DFT results

HISS+SOC predicts that a 2D form of BiFS [#62] (2 layers) (remark: doubtful) has a hole eff. mass (directional harmonic avg.) of 2.057 m_0.

GAM predicts that As2LaZn [#129] (remark: doubtful: it includes the strain energy of another functional's geometry) has a formation energy of -0.40 eV/atom.

GGA-PBEsol predicts that Cd2SSe3Sn [#8] has an electron effective mass of 0.14 m_0.

DFT-LDA predicts that a neutral Ag-on-Au antisite (next to 6 Ag, 4 Au and 2 Ga) in Au5Ag6Ga [C2/m] (36-atom cell) has a density of states within about 0.4 eV of the Fermi energy of 0.287 states/eV per atom.

HSE06 hybrid DFT predicts that the (100) facet of Ag8AuPt2 [#12] (7.0 Å film) (remark: doubtful: it includes the strain energy of another functional's geometry) has a γ_surf of 1.41 J m-2.

r2SCAN+rVV10 predicts that the (11-20) facet of N4NbTiZr2 [#187] (7.6 Å film) has a density of states within about 0.2 eV of the Fermi energy of 0.460 states/eV per atom.

MS1 predicts that HfNiP2 [#129] has a density of states within about 0.4 eV of the Fermi energy of 0.457 states/eV per atom.

AM05 gives a (001)-cut slab of Bi2Pd5Sr (about 12 Å thick (on the ordered crystal's own axes), with As for the outermost Bi) a density of states within about 0.2 eV of the Fermi energy of 0.779 states/eV per atom.